With DFT-PBEsol, we obtain for copper diffusing interstitially in cubic Sc₂O₃ (Ia3̄) (path: the lowest for long-range travel, charge +2) (remark: a rival form or path lies close; the supercell may bias an open shell's anisotropy; not checked against measurements) a strain derivative of the migration barrier for biaxial strain in the (001) plane (tensile positive), minimum over orientations of -78 meV/%, a maximum ∂E_m/∂ε_biax over orientations, (001) plane, tensile strain positive of 33 meV/%, a lower limit over orientations of the slope of hopping barrier versus tensile strain, uniaxial loading along [110] of -73 meV/% and a (∂E_m/∂ε)_max over orientations, uniaxial stress along [110], tension positive of 52 meV/%.
With DFT-PBEsol, we obtain for manganese diffusing interstitially in zircon-type ZrSiO₄ (path: the lowest for long-range travel along one line, charge 0) (remark: not a true saddle in this method; the supercell may bias an open shell's anisotropy; an unconfirmed saddle; not checked against measurements) a ∂E_m/∂ε_biax in the (001) plane, tensile strain positive of 13 meV/%, a lower limit over orientations of the slope of hopping barrier versus tensile strain, uniaxial loading along [100] of -6 meV/% and a (∂E_m/∂ε)_max over orientations, uniaxial stress along [100], tension positive of 19 meV/%.
Calculations on tantalum diffusing interstitially in cubic Y₂O₃ (Ia3̄) (path: the lowest for long-range travel, charge +2) with DFT-PBEsol (remark: a change of spin could lower the barrier; the supercell may bias an open shell's anisotropy; not checked against measurements) yield a strain derivative of the migration barrier for biaxial strain in the (001) plane (tensile positive), minimum over orientations of -195 meV/%, a maximum ∂E_m/∂ε_biax over orientations, (001) plane, tensile strain positive of 123 meV/%, a lower limit over orientations of the slope of hopping barrier versus tensile strain, uniaxial loading along [110] of -172 meV/% and a (∂E_m/∂ε)_max over orientations, uniaxial stress along [110], tension positive of 89 meV/%.